HSE06 run on AsSr (P-62m), (11-20)-oriented surface, terminated by 2 Sr over Sr and 6 As, from the bulk band edges finished: E_vac − E_CBM = 1.60 eV
r2SCAN run on BaAl2Si3O4N4 (Cmc21), (130) surface, ending in AlON2 over Si, from the bulk band edges finished: E_vac − E_CBM = 1.97 eV
r2SCAN run on AsErOZn (P4/nmm), (001)-oriented surface, terminated by a half-occupied layer of Zn over As, from the bulk band edges (remark: 4f levels left out) finished: E_vac − E_CBM = 3.26 eV
r2SCAN run on CaO6Sn2Sr (Pmn21), (010)-oriented surface, terminated by 2 O over Ca, from the bulk band edges finished: E_vac − E_CBM = 4.25 eV
HSE06 run on C26H22Bi2Br6S4 (P-1), (010)-oriented surface, terminated by Br (out of C2Br) over 2 Br, H, H, C, Bi, Bi, H, H and CHS, from the bulk band edges finished: E_vac − E_CBM = 3.30 eV
r2SCAN run on GaOSbSr (P63mc), (10-10)-oriented surface, terminated by a half-occupied layer of Ga2O2 over SrSb, from the bulk band edges finished: E_vac − E_CBM = 2.36 eV
HSE06 run on HfMoO6V2 (R3), (11-20)-oriented surface, terminated by O over 2 O, from the bulk band edges finished: E_vac − E_CBM = 3.19 eV
HSE06 run on Cu2HgSSiTe3 (Cm), (11-1)-oriented surface, terminated by a half-occupied layer of Hg over Te, from the bulk band edges finished: E_vac − E_CBM = 4.04 eV
r2SCAN+rVV10 run on Br6Pb2Pd (P21/c), (100)-oriented surface, terminated by Br over Pb, from the bulk band edges finished: E_vac − E_CBM = 5.30 eV
HSE06 run on Al2SnTe (I-42d), (101)-oriented surface, terminated by a half-occupied layer of Al over Te, from the bulk band edges finished: E_vac − E_CBM = 3.26 eV
HSE06 run on molysite (Cl3Fe) (R-3), (10-14)-oriented surface, terminated by Cl over FeCl2, from the bulk band edges finished: E_vac − E_CBM = 5.86 eV
HSE06 run on Cu2GaInS4 (I-4), (101)-oriented surface, terminated by Cu over S and Cu, from the bulk band edges finished: E_vac − E_CBM = 4.26 eV
r2SCAN+rVV10 run on AgRbS3U (Cmcm), (001)-oriented surface, terminated by S over U, from the bulk band edges finished: E_vac − E_CBM = 4.67 eV
HSE06 run on AuCuS3Se (P21/m), (001)-oriented surface, terminated by S over Cu, from the bulk band edges finished: E_vac − E_CBM = 4.64 eV
HSE06 run on Ag3S2Se2V (Cmm2), (110)-oriented surface, terminated by a half-occupied layer of Ag over Se, from the bulk band edges finished: E_vac − E_CBM = 3.02 eV
r2SCAN+U run on BaF4Fe (Cmc21), (010)-oriented surface, terminated by F over F and Ba, from the bulk band edges finished: E_vac − E_CBM = 1.73 eV